1. the reaction Al(CH3)I2* → Al(CH3)I* + I* on Mo(110): RPBE//rev-vdW-DF2 (remark: a bond is so stretched that an adsorbate may be little more than its pieces; a pose with a barely broken bond is lower) forward barrier E<sub>a</sub>,fwd, referenced to the adsorbed reactant 0.13 eV
2. the reaction N2H4* → NH2NH* + H* on Ru(10-15) precovered with 1.8 PhEt per nm², 1.69 nm² cell, PhEt: ethylbenzene: rev-vdW-DF2 (remark: this method missed its lab check on clean surfaces' barriers) forward barrier E<sub>a</sub>,fwd, referenced to the adsorbed reactant 0.62 eV, reverse barrier height, E<sub>b</sub>,rev, from products at infinite separation on the surface 1.42 eV
3. N2H4* → 2 NH2* on Cp-precovered Rh(111) (1.9 Cp/nm²), periodic surface cell of 1.57 square nanometres: optB88-vdW//rev-vdW-DF2 (remark: the same calculation in rev-vdW-DF2 missed its lab check on clean surfaces' barriers) forward barrier E<sub>a</sub>,fwd, referenced to the adsorbed reactant 0.40 eV, reverse barrier height, E<sub>b</sub>,rev, from products at infinite separation on the surface 1.71 eV
4. Ir(acac)(CO)<sub>2</sub>* → Ir(CO)<sub>2</sub>* + acac* (acac = acetylacetonate) on Ir(211) with a preadsorbed CH<sub>3</sub> layer of 6.6 per nm², 1.82 nm² cell, acac: acetylacetonate: rev-vdW-DF2 (remark: this method missed its lab check on clean surfaces' barriers) forward barrier E<sub>a</sub>,fwd, referenced to the adsorbed reactant 0.22 eV, transition-state energy referenced to the vapour-phase reactant -1.26 eV, transition-state destabilisation relative to the clean surface, both energies referenced to the gas (positive = less stable) 3.04 eV
5. reaction Co(acac)* → Co(CH3C(O)CC(CH3)O)* + H* on Co/Si-terminated CoSi2(110), acac: acetylacetonate: r²SCAN+rVV10//rev-vdW-DF2 (remark: the same calculation in rev-vdW-DF2 missed its lab check; the surface itself rearranges; DFT didn't follow the whole path) forward barrier E<sub>a</sub>,fwd, referenced to the adsorbed reactant 0.73 eV